a 5-atom Ti cluster on monolayer WSe2, lowest form found, unreacted with the surface / DFT-PBEsol (remark: the same calculation in r2SCAN+rVV10 missed its lab check; rests on an intact structure that is metastable against reacting with the surface) / binding energy per atom against isolated adatoms (positive if bound): 1.71 eV / energy to detach one atom as an isolated adatom: 2.17 eV / energy per atom relative to the bulk metal: 2.01 eV / binding energy per atom against free atoms (positive if bound): 3.81 eV / energy to split into adsorbed clusters of 3 and 2 atoms: 2.26 eV